{"formula": "O2 Pt1 Sn1", "sg": "R-3m, No. 166", "xc": "GGA-PBE", "remark": "doubtful: it includes the strain energy of another functional's geometry", "enthalpy of formation [eV per atom]": -0.6}